compound	space group	functional	remark	result
AuAsS4	P-1	rVV10	-	polycrystalline shear modulus in the Voigt-Reuss-Hill approximation 7.97 GPa; VRH Young's modulus 20.85 GPa; Poisson's ratio νH in the Hill approximation 0.308
Sr3Mn2NiO9	P-3m1	PET-OMat-S (machine-learned potential)	-	polycrystalline shear modulus in the Voigt-Reuss-Hill approximation 61.59 GPa; VRH Young's modulus 158.3 GPa; maximum phonon frequency at Γ (simulation cell) 633.2 cm^-1; Poisson's ratio νH in the Hill approximation 0.285; aggregate compressional wave velocity VP 6.197 km/s; S-wave velocity of the polycrystalline material 3.397 km/s
CdHgO₃Zn	C2/m, #12	r2SCAN	-	polycrystalline shear modulus in the Voigt-Reuss-Hill approximation 27.16 GPa; VRH Young's modulus 74.37 GPa; maximum phonon frequency at Γ (simulation cell) 629.6 cm^-1; Poisson's ratio νH in the Hill approximation 0.369; aggregate compressional wave velocity VP 3.834 km/s; S-wave velocity of the polycrystalline material 1.745 km/s
Ag₃RuSc₄	P4/mmm, #123	PET-MAD-S 1.6 (machine-learned potential)	-	polycrystalline shear modulus in the Voigt-Reuss-Hill approximation 41.90 GPa; VRH Young's modulus 108.6 GPa; elastic constant C11 149.8 GPa; elastic constant C12 49.34 GPa; elastic constant C13 70.11 GPa; elastic constant C33 118.9 GPa
Sc2InGaO6	R-3	PBEsol	-	polycrystalline shear modulus in the Voigt-Reuss-Hill approximation 66.94 GPa; VRH Young's modulus 174.2 GPa; elastic constant C11 286.9 GPa; elastic constant C12 132.6 GPa; elastic constant C13 77.89 GPa; elastic constant C33 201.6 GPa
Ag₃Ba₃Ca₂Pd₃Sr	C2, #5	PET-OMat-S (machine-learned potential)	-	polycrystalline shear modulus in the Voigt-Reuss-Hill approximation 13.98 GPa; VRH Young's modulus 36.19 GPa; maximum phonon frequency at Γ (simulation cell) 151.4 cm^-1; enthalpy of mixing ΔH_mix from the Amm2 end members BaSrPdAg and BaCaPdAg 1.101 meV per atom; Poisson's ratio νH in the Hill approximation 0.294; aggregate compressional wave velocity VP 2.949 km/s
O₈Si₃Ti	Immm, #71	r2SCAN	-	polycrystalline shear modulus in the Voigt-Reuss-Hill approximation 181.3 GPa; VRH Young's modulus 449.1 GPa; enthalpy of mixing ΔH_mix from the P42/mnm end members TiO₂ and SiO₂ 76.09 meV per atom; Poisson's ratio νH in the Hill approximation 0.238; aggregate compressional wave velocity VP 11.14 km/s; S-wave velocity of the polycrystalline material 6.530 km/s
CaLa2Pd2	P4/mbm	PET-OMAD-S (machine-learned potential)	-	polycrystalline shear modulus in the Voigt-Reuss-Hill approximation 16.85 GPa; VRH Young's modulus 45.91 GPa; elastic constant C11 66.71 GPa; elastic constant C12 45.41 GPa; elastic constant C13 49.84 GPa; elastic constant C33 80.97 GPa
LaS₂SeYb	Cmc2₁, #36	r2SCAN	-	polycrystalline shear modulus in the Voigt-Reuss-Hill approximation 38.52 GPa; VRH Young's modulus 98.75 GPa; enthalpy of mixing ΔH_mix from the Cmcm end members LaYbS₃ and LaYbSe₃ -10.77 meV per atom; Poisson's ratio νH in the Hill approximation 0.282; aggregate compressional wave velocity VP 4.552 km/s; S-wave velocity of the polycrystalline material 2.509 km/s
Pt₂ScSi₂	P4/nmm, #129	PET-OMat-S (machine-learned potential)	-	polycrystalline shear modulus in the Voigt-Reuss-Hill approximation 40.61 GPa; VRH Young's modulus 112.2 GPa; elastic constant C11 186.8 GPa; elastic constant C12 120.4 GPa; elastic constant C13 150.6 GPa; elastic constant C33 233.7 GPa
AlLa₂Ru₂	C2/c, #15	MACE-MPA-0 (machine-learned potential)	-	polycrystalline shear modulus in the Voigt-Reuss-Hill approximation 17.38 GPa; VRH Young's modulus 48.78 GPa; Poisson's ratio νH in the Hill approximation 0.403; aggregate compressional wave velocity VP 3.758 km/s; S-wave velocity of the polycrystalline material 1.513 km/s; θD^el 181.6 K
Au₄BiK₈P₂Sb	Imm2, #44	MACE-MPA-0 (machine-learned potential)	-	polycrystalline shear modulus in the Voigt-Reuss-Hill approximation 6.66 GPa; VRH Young's modulus 18.08 GPa; maximum phonon frequency at Γ (simulation cell) 291.3 cm^-1; enthalpy of mixing ΔH_mix from the Amm2 end members K₄Au₂PBi and K₄Au₂PSb 0.301 meV per atom; Poisson's ratio νH in the Hill approximation 0.357; aggregate compressional wave velocity VP 2.518 km/s
CuGeZr	P4/nmm, #129	PET-OMat-S (machine-learned potential)	-	polycrystalline shear modulus in the Voigt-Reuss-Hill approximation 77.22 GPa; VRH Young's modulus 193.3 GPa; elastic constant C11 214.9 GPa; elastic constant C12 86.68 GPa; elastic constant C13 86.14 GPa; elastic constant C33 220.6 GPa
InGa3Te10	Cm	PET-OMAD-S+D3(BJ) (machine-learned potential)	-	polycrystalline shear modulus in the Voigt-Reuss-Hill approximation 15.68 GPa; VRH Young's modulus 40.24 GPa; maximum phonon frequency at Γ (simulation cell) 239.9 cm^-1; enthalpy of mixing ΔH_mix from the Cmc21 end members Ga₂Te₅ and In₂Te₅ 6.165 meV per atom; Poisson's ratio νH in the Hill approximation 0.283
Hg2Zn3Se3Te2	R3m	Stillinger-Weber (force field)	-	polycrystalline shear modulus in the Voigt-Reuss-Hill approximation 21.10 GPa; VRH Young's modulus 56.53 GPa; elastic constant C11 92.61 GPa; elastic constant C12 46.52 GPa; elastic constant C13 40.79 GPa; elastic constant C33 87.87 GPa
D022 MoNi₃	I4/mmm, #139	MACE-MPA-0 (machine-learned potential)	-	polycrystalline shear modulus in the Voigt-Reuss-Hill approximation 104.5 GPa; VRH Young's modulus 275.8 GPa; elastic constant C11 340.3 GPa; elastic constant C12 212.1 GPa; elastic constant C13 200.5 GPa; elastic constant C33 382.9 GPa
SSe₅W₃	Cm, #8	MACE-MPA-0+D3(BJ) (machine-learned potential)	-	polycrystalline shear modulus in the Voigt-Reuss-Hill approximation 43.61 GPa; VRH Young's modulus 107.5 GPa; maximum phonon frequency at Γ (simulation cell) 359.0 cm^-1; enthalpy of mixing ΔH_mix from the R3m end members WS₂ and WSe₂ 7.882 meV per atom; Poisson's ratio νH in the Hill approximation 0.233
Mg2TeCl2	C2/m	r2SCAN+D3(BJ)	-	polycrystalline shear modulus in the Voigt-Reuss-Hill approximation 19.24 GPa; VRH Young's modulus 47.57 GPa; Poisson's ratio νH in the Hill approximation 0.236; aggregate compressional wave velocity VP 4.022 km/s; S-wave velocity of the polycrystalline material 2.363 km/s; θD^el 271.0 K
AlMgSi₃Sr	P3m1, #156	PET-MAD-S 1.6 (machine-learned potential)	-	polycrystalline shear modulus in the Voigt-Reuss-Hill approximation 27.29 GPa; VRH Young's modulus 69.48 GPa; maximum phonon frequency at Γ (simulation cell) 308.8 cm^-1; enthalpy of mixing ΔH_mix from the P6/mmm end members SrMgSi₄ and SrMgAl₄ -41.18 meV per atom; Poisson's ratio νH in the Hill approximation 0.273; aggregate compressional wave velocity VP 5.341 km/s
BaPd4Ge4	I4/m	MACE-MPA-0 (machine-learned potential)	-	polycrystalline shear modulus in the Voigt-Reuss-Hill approximation 14.61 GPa; VRH Young's modulus 41.29 GPa; elastic constant C11 108.1 GPa; elastic constant C12 78.10 GPa; elastic constant C13 58.74 GPa; elastic constant C33 106.2 GPa
AlRbS₂	Ama2, #40	SevenNet-0+D3(BJ) (machine-learned potential)	-	polycrystalline shear modulus in the Voigt-Reuss-Hill approximation 4.24 GPa; VRH Young's modulus 11.41 GPa; Poisson's ratio νH in the Hill approximation 0.344; aggregate compressional wave velocity VP 2.724 km/s; S-wave velocity of the polycrystalline material 1.329 km/s; θD^el 142.3 K
AlAsGa₅N₅	P3, #143	PET-OMat-S (machine-learned potential)	-	polycrystalline shear modulus in the Voigt-Reuss-Hill approximation 85.10 GPa; VRH Young's modulus 212.1 GPa; elastic constant C11 260.6 GPa; elastic constant C12 84.72 GPa; elastic constant C13 67.92 GPa; elastic constant C33 289.3 GPa
Mo₂Ta₂W₃	R3̄m, #166	PET-OMat-S (machine-learned potential)	-	polycrystalline shear modulus in the Voigt-Reuss-Hill approximation 103.0 GPa; VRH Young's modulus 272.2 GPa; elastic constant C11 387.6 GPa; elastic constant C12 185.1 GPa; elastic constant C13 190.9 GPa; elastic constant C33 371.6 GPa
Mg3IrCu2	P-3m1	SevenNet-l3i5 (machine-learned potential)	-	polycrystalline shear modulus in the Voigt-Reuss-Hill approximation 26.75 GPa; VRH Young's modulus 73.56 GPa; elastic constant C11 157.0 GPa; elastic constant C12 78.91 GPa; elastic constant C13 62.14 GPa; elastic constant C33 161.0 GPa
Cd₂P₄PbSn	I4̄, #82	r2SCAN	-	polycrystalline shear modulus in the Voigt-Reuss-Hill approximation 29.05 GPa; VRH Young's modulus 75.13 GPa; enthalpy of mixing ΔH_mix from the I4̄2d end members CdSnP₂ and CdPbP₂ 0.752 meV per atom; Poisson's ratio νH in the Hill approximation 0.293; aggregate compressional wave velocity VP 4.316 km/s; S-wave velocity of the polycrystalline material 2.335 km/s
Li4IrO4	I4/m	MACE-MPA-0 (machine-learned potential)	not the ground state; doubtful: it relaxed to a cell whose proportions differ from the given one's by over 8%	polycrystalline shear modulus in the Voigt-Reuss-Hill approximation 19.96 GPa; VRH Young's modulus 53.12 GPa; elastic constant C11 60.86 GPa; elastic constant C12 39.81 GPa; elastic constant C13 63.88 GPa; elastic constant C33 100.8 GPa
Hf₂N₂Se	Immm, #71	SevenNet-l3i5 (machine-learned potential)	-	polycrystalline shear modulus in the Voigt-Reuss-Hill approximation 41.13 GPa; VRH Young's modulus 109.6 GPa; Poisson's ratio νH in the Hill approximation 0.333; aggregate compressional wave velocity VP 4.362 km/s; S-wave velocity of the polycrystalline material 2.184 km/s; θD^el 279.0 K
GeO₇SiY₂	P4₃, #78	SevenNet-0+D3(BJ) (machine-learned potential)	-	polycrystalline shear modulus in the Voigt-Reuss-Hill approximation 56.45 GPa; VRH Young's modulus 149.4 GPa; maximum phonon frequency at Γ (simulation cell) 949.5 cm^-1; enthalpy of mixing ΔH_mix from the P43212 end members Y₂Ge₂O₇ and Y₂Si₂O₇ 1.865 meV per atom; Poisson's ratio νH in the Hill approximation 0.323; aggregate compressional wave velocity VP 6.844 km/s
BaNb₂O₈Zr	P3̄m1, #164	MACE-MPA-0 (machine-learned potential)	-	polycrystalline shear modulus in the Voigt-Reuss-Hill approximation 18.83 GPa; VRH Young's modulus 51.44 GPa; elastic constant C11 106.6 GPa; elastic constant C12 65.84 GPa; elastic constant C13 36.13 GPa; elastic constant C33 93.51 GPa
Mg3HfMn2N6	C2/m	SevenNet-l3i5 (machine-learned potential)	not the ground state	polycrystalline shear modulus in the Voigt-Reuss-Hill approximation 94.75 GPa; VRH Young's modulus 246.6 GPa; maximum phonon frequency at Γ (simulation cell) 640.4 cm^-1; Poisson's ratio νH in the Hill approximation 0.301; aggregate compressional wave velocity VP 7.353 km/s; S-wave velocity of the polycrystalline material 3.921 km/s
ordered Ga₀.₆₂₅Al₀.₃₇₅Sb	Cm, #8	PBEsol	-	polycrystalline shear modulus in the Voigt-Reuss-Hill approximation 30.56 GPa; VRH Young's modulus 76.88 GPa; Poisson's ratio νH in the Hill approximation 0.258; empirical Vickers hardness estimate 4.614 GPa
Co8Pt3	C2/m	PET-OMat-S (machine-learned potential)	-	polycrystalline shear modulus in the Voigt-Reuss-Hill approximation 90.53 GPa; VRH Young's modulus 212.0 GPa; maximum phonon frequency at Γ (simulation cell) 232.6 cm^-1; Poisson's ratio νH in the Hill approximation 0.171; aggregate compressional wave velocity VP 4.187 km/s; S-wave velocity of the polycrystalline material 2.638 km/s